Computed values

Formula  Space group  System  Theory  Remark  Surface energy [J/m2]
ordered W0.25Mo0.75C (100) surface  #31  7.2 Å film  r²SCAN  -  3.67
KICl2 (001) surface  #15  17.3 Å film  GGA-PBEsol  -  0.06
IrTiSc (10-10) surface  #189  15.0 Å film  GGA-PBEsol  -  2.16
ordered Ga0.5Al0.5P (001) surface  #11  19.3 Å film  GAM  doubtful: it includes the strain energy of another functional's geometry  0.38
SnPb4SSe4 (11-20) surface  #160  8.5 Å film  rev-vdW-DF2  doubtful: it includes the strain energy of another functional's geometry  0.45
ordered Mg0.5Zn0.5Te (110) surface  #122  11.1 Å film  GGA-PBEsol  -  0.35
BiSb3Se6  P21/m  (010) surface, 8.0 Å film  r2SCAN+SOC  doubtful: it includes the strain energy of another functional's geometry  0.15
Co3MoW2 (110) surface  #25  6.4 Å film  AM05  doubtful: it includes the strain energy of another functional's geometry  3.07
MoNb4Ge3 (101) surface  #140  9.0 Å film  SevenNet-0 (machine-learned potential)  -  1.61
Ta5W  P4/mmm  (110) surface, 9.2 Å film  r²SCAN  -  2.67
Zr3NbN3  Cmcm  (001) surface, 9.2 Å film  WC  doubtful: it includes the strain energy of another functional's geometry  1.73
SnIr2Sr2 (100) surface  #15  9.9 Å film  HSE  doubtful: it includes the strain energy of another functional's geometry  1.31
BaPt2In  P63/mmc  (10-10) surface, 12.0 Å film  GGA-PBEsol  -  1.29
CuIrBa (100) surface  #12  10.6 Å film  r²SCAN  -  0.63
Ir2Mg2Sr (100) surface  #139  13.1 Å film  PET-OMAD-S (machine-learned potential)  -  1.17
Zr3Hf2N4 (10-11) surface  #164  8.2 Å film  GGA-PBEsol  -  2.30
ordered CdS0.4Se0.6 (100) surface  #119  8.5 Å film  SCAN+rVV10  doubtful: it includes the strain energy of another functional's geometry  0.47
ordered Ba0.5Sr0.5Te (11-20) surface  #166  9.6 Å film  GGA-PBEsol  -  0.58
Au3YCa2 (010) surface  #65  15.2 Å film  LDA  -  1.00
NbRuO4 (001) surface  #113  11.5 Å film  r²SCAN  -  1.99
BiAuSr (110) surface  #216  7.5 Å film  LDA  doubtful: it includes the strain energy of another functional's geometry  0.88
Ga3Y (111) surface  #221  12.2 Å film  WC  doubtful: it includes the strain energy of another functional's geometry  1.02
RuHfSi (100) surface  #62  12.7 Å film  r²SCAN  -  2.80
SrZn2In  R3m  (11-20) surface, 8.8 Å film  rev-vdW-DF2  doubtful: it includes the strain energy of another functional's geometry  0.76
Rh3Mn2Sb (10-10) surface  #164  15.0 Å film  SevenNet-0 (machine-learned potential)  -  1.60
Ga2BaSi2 (100) surface  #63  4.3 Å film  LDA  doubtful: it includes the strain energy of another functional's geometry  0.90
AlTa3 (001) surface  #63  7.0 Å film  r2SCAN+SOC  -  2.54
GaMgAs (001) surface  #5  15.0 Å film  HSE  doubtful: it includes the strain energy of another functional's geometry  0.34
AgAu4Mn (101) surface  #123  12.5 Å film  GGA-PBEsol  not the ground state  1.44
Pd4PtTa2 (100) surface  #12  8.9 Å film  HSE  doubtful: it includes the strain energy of another functional's geometry  2.21
SrPd2In  R-3m  (11-20) surface, 11.5 Å film  r2SCAN+SOC  -  0.97
MoWTa2P4 (11-20) surface  #187  8.1 Å film  mBEEF  doubtful: it includes the strain energy of another functional's geometry  2.45